{"formula": "Au₂Al", "sg": "Fm-3m", "case": "(110) surface, slab thickness = 17.0 Å", "xc": "DFT (r2SCAN)", "electronic density of states near the Fermi level (within about 0.2 eV) [states/eV per atom]": 0.337}
{"formula": "YbHg₃", "sg": "P6₃/mmc", "case": "(0001) surface, slab thickness = 9.9 Å", "xc": "DFT (PBEsol)", "remark": "4f levels left out", "theoretical band-gap energy [eV]": 0.00}
{"formula": "PtSSe", "case": "point defect Br_Se in a sheet, 1/12 substitution", "xc": "DFT (PBEsol)", "substitutional energy [eV]": 0.91}
{"formula": "Ta4CoIr3Ge4", "sg": "R3m", "xc": "DFT (r2SCAN)", "mean atomic volume [Å³ per atom]": 18.1}
{"formula": "Fr2GeP2", "sg": "Ibam", "case": "neutral Ge-on-P antisite, 30-atom cell, from the pure elements", "xc": "hybrid DFT (HSE06)", "E_form [eV]": 1.33}
{"formula": "ordered HgS₀.₂₅Te₀.₇₅", "sg": "P-4m2", "case": "point defect Ag_Hg (next to 4 Te), 1/16 substitution", "xc": "DFT (r2SCAN)", "unit-cell edge length a [Å]": 4.545, "unit-cell parameter c [Å]": 12.70, "doped-site bond distance d_avg, averaged over the 4 nearest neighbours [Å]": 2.750, "per-atom volume change ΔV/V0 [%]": -1.005}
{"formula": "PtInF₆", "sg": "C2/m", "case": "nanosheet, thickness 1 layer", "xc": "r2SCAN+D3(BJ)", "work function Φ [eV]": 6.33}
{"formula": "Fe3Co2", "sg": "I4/mmm", "xc": "hybrid DFT (HSE06)", "remark": "doubtful: it includes the strain energy of another functional's geometry", "heat of formation [eV atom⁻¹]": -0.32}
{"formula": "BaSrGe2", "sg": "Pmc21", "case": "neutral Ba vacancy, 32-atom cell", "xc": "hybrid DFT (HSE06)", "electronic density of states near the Fermi level (within about 0.4 eV) [states/eV per atom]": 0.232}
{"formula": "Rh2PtIn", "sg": "P4/mmm", "case": "Cd substituting for In, 1 in 8", "xc": "DFT (PBEsol)", "electronic density of states near the Fermi level (within about 0.4 eV) [states/eV per atom]": 0.929}
{"formula": "Nb₂Zn₃Ga", "sg": "R-3m", "case": "point defect V_Zn (q = 0), relative to the pure elements, supercell of 24 atoms", "xc": "PET-OMAD-S (machine-learned potential)", "E_form [eV]": 1.48}
{"formula": "Hf₁₀In₃Sb₃", "sg": "P-62m", "case": "point defect Ga_In, 1/6 substitution", "xc": "r2SCAN+SOC", "electronic density of states near the Fermi level (within about 0.4 eV) [states/eV per atom]": 0.580}